Calculated properties

LiCo5Mn6Si12N24 (space group P1) by r2SCAN -> formation energy per atom -0.9 eV/atom
Li-Hg-Pb compound LiHgPb2 (space group P4/mmm) by r2SCAN -> formation energy per atom -0.1 eV/atom
La3Au5Si2 (space group Pm) by r2SCAN -> formation energy per atom -0.8 eV/atom
K4BN2Cl (space group P21/m) by r2SCAN -> formation energy per atom -0.9 eV/atom
Zr-Fe-Cu compound ZrFe2Cu (space group R3m) by r2SCAN -> formation energy per atom 0.0 eV/atom
NaFeBr4 (space group P212121) by r2SCAN+U+rVV10 -> formation energy per atom -1.0 eV/atom
nickel cobalt sulfide (NiCo3S4) (space group R-3m) by r2SCAN+rVV10 -> formation energy per atom -0.4 eV/atom
LiGeTe2 (space group P-1) by r2SCAN+rVV10 -> formation energy per atom -0.5 eV/atom
Mg5CrAs4 (space group P21/m) by r2SCAN+rVV10 -> formation energy per atom -0.5 eV/atom
yttrium copper telluride (YCuTe2) (space group R-3m) by r2SCAN+rVV10 -> formation energy per atom -0.9 eV/atom
Sr3Si2O7 (space group I4/mmm) by r2SCAN -> formation energy per atom -3.0 eV/atom
Pt3S2 (space group Pnnm) by PBEsol -> formation energy per atom -0.4 eV/atom
CaMn3Pd2 (space group P6/mmm) by r2SCAN -> formation energy per atom -0.4 eV/atom
CrFe3As3 (space group Cm) by r2SCAN+rVV10 -> formation energy per atom -0.1 eV/atom
scandium platinum silicide (ScPtSi) (space group Pnma) by revTPSS -> formation energy per atom -1.2 eV/atom
Sr2AlS3 (space group Cm) by r2SCAN -> formation energy per atom -1.9 eV/atom